Compound, Case, Theory, Remark, Result
low-density a-InGaZnO4 (ρ = 5.53 g/cm³), "In atom (neighbours O at 2.03, 2.05, 2.07 and 2.13 Å; nearest metal Zn at 3.11 Å; 2.36 Å from the defect) at an O vacancy (charge +2; the missing O was bonded to 2 In and 1 Ga; nearest metals In at 2.4 Å, In at 2.5 Å, Ga at 2.9 Å, Ga at 3.0 Å and Zn at 3.1 Å)", HSE06 on r2SCAN geometries, "such values missed their lab check, which had only other elements; a learned potential made the glass", C_Q(¹¹⁵In) -340 MHz; EFG asymmetry parameter η 0.55
non-crystalline In-Ga oxide of metal composition In:Ga = 3:1, "In atom (bonded to 5 O; 2.27 Å from the defect) at an O vacancy (charge +2; the missing O was bonded to 3 In and 1 Ga; nearest metals Ga at 1.9 Å, In at 2.3 Å, In at 2.5 Å, In at 2.5 Å and In at 3.4 Å)", LAK on r2SCAN geometries, "such values missed their lab check, which had only other elements; a learned potential made the glass; includes a lasting rearrangement of the glass", C_Q(¹¹⁵In) -373 MHz
a-In–Ga–Zn–O with cation ratio In:Ga:Zn = 4:1:1, "In atom (bonded to 5 O; 3.87 Å from the defect) at an O vacancy holding one H (charge -1; as H on metal; the missing O was bonded to 2 In and 2 Ga; nearest metals Ga at 1.8 Å, Ga at 2.2 Å, In at 2.3 Å, In at 2.3 Å and Ga at 3.4 Å)", LAK on r2SCAN geometries, "such values missed their lab check, which had only other elements; a learned potential made the glass; the structure isn't a minimum in HSE06; it may ionize in a larger cell; metals trap two of the electrons, and in HSE06 such forms are almost never as stable as charge +1", C_Q(¹¹⁵In) -213 MHz
a-In–Ga–Zn–O with cation ratio In:Ga:Zn = 10:1:1, "In atom (bonded to 6 O at 2.08 to 2.36 Å), melt-quench model no. 1, without defects", r²SCAN, "such values missed their lab check, which had only other elements; a learned potential made the glass", C_Q(¹¹⁵In) -237 MHz; EFG asymmetry parameter η 0.80
a-In–Ga–Zn–O with cation ratio In:Ga:Zn = 1:2:1, "In atom (bonded to 5 O at 2.09 to 2.30 Å), melt-quench model no. 1, without defects", LAK on r2SCAN geometries, "such values missed their lab check, which had only other elements; a learned potential made the glass", C_Q(¹¹⁵In) -213 MHz
a-In–Ga–Zn–O with cation ratio In:Ga:Zn = 4:2:3, "In atom (bonded to 4 O and 2 H; to 5 O without the defect; 1.86 Å from the defect) at an O vacancy holding two H (charge 0; as two H on metals; the missing O was bonded to 3 In; nearest metals In at 2.0 Å, In at 2.2 Å, In at 2.3 Å, Ga at 3.0 Å and Zn at 3.1 Å)", HSE06 on r2SCAN geometries, "such values missed their lab check, which had only other elements; a learned potential made the glass; the sign means little, as η is near 1", C_Q(¹¹⁵In) 143 MHz
amorphous In2O3 (a-In2O3), "In atom (neighbours O at 2.09, 2.14, 2.19, 2.19 and 2.64 Å; H at 1.85 Å; nearest metal In at 3.12 Å; 1.85 Å from the defect) at an O vacancy holding one H (charge +1; as H on metal; the missing O was bonded to 3 In; nearest metals In at 1.6 Å, In at 2.2 Å, In at 2.4 Å, In at 3.1 Å and In at 3.8 Å)", r²SCAN, "such values missed their lab check, which had only other elements; a learned potential made the glass; includes a lasting rearrangement of the glass", C_Q(¹¹⁵In) -210 MHz; EFG asymmetry parameter η 0.61
amorphous In-Zn oxide (In:Zn = 1:2), "In atom (bonded to 5 O at 2.09 to 2.24 Å), defect-free, quenched sample 1", r²SCAN, "such values missed their lab check, which had only other elements; a learned potential made the glass", C_Q(¹¹⁵In) 218 MHz; EFG asymmetry parameter η 0.61